DFT (r2SCAN) gives the (01-15) surface of ZnHfO3 in R-3c a surface energy γ of 1.41 J m⁻².
DFT (r2SCAN) predicts that a neutral O vacancy in Ni3(BO3)2 in Pnnm (O-rich) has a defect formation energy of 5.68 eV.
DFT (r2SCAN) gives Sc8OsV7O32 in I-4 a V/N of 10.5 Å^3/atom.
DFT (r2SCAN) predicts that GdTl2 in Cmmm has a magnetic moment of 0.00 μB/atom.
DFT (r2SCAN) predicts that Ca2YO3 in Immm has a shear modulus μ of 88 GPa and an E-modulus of 217 GPa.
DFT (r2SCAN) gives the (10-12) surface of La5Pb3C in P63/mcm a surface energy γ of 0.76 J m⁻².
the study of a defect (r2SCAN, against HSE06's band edges, with one trapped carrier's self-interaction removed) predicts that interstitial Na in weberite-type La3TaO7 in Cmcm has a defect formation energy E_f (E_F at midgap, most favorable chemical potentials) of -1.06 eV and an interstitial formation energy at mid-gap (elemental reference) of -1.17 eV.
DFT (r2SCAN) gives Sr8CaAu6 in R-3 (ISPIN = 1) a V/N of 32.8 Å^3/atom.
r2SCAN+rVV10 predicts that HfTe3 in P21/m has an energy cost of exfoliation per unit area (ΔE_exf) of 24.0 meV Å⁻² and an E_exf (no vdW term) of 6.59 meV Å⁻².
DFT (r2SCAN) predicts that SrCrTeO6 in P312 has a shear modulus μ of 47 GPa and an E-modulus of 123 GPa.
DFT (r2SCAN) gives ordered Mg0.5Cd0.5SnP2 in I-4 a theoretical density of 4.09 g/cc, a decomposition energy ΔE_d (compound minus competing phases) of -1 meV atom⁻¹ and a cohesive energy of the solid of 3.15 eV atom⁻¹.
r2SCAN+rVV10 gives trigonal Bi2Ge2Te5 a theoretical density of 7.11 g/cc, a decomposition energy ΔE_d (compound minus competing phases) of 36 meV atom⁻¹ and a cohesive energy of the solid of 2.99 eV atom⁻¹. Measurements on it find a density of 7.244 g/cm³ (trigonal, calculated from lattice parameters).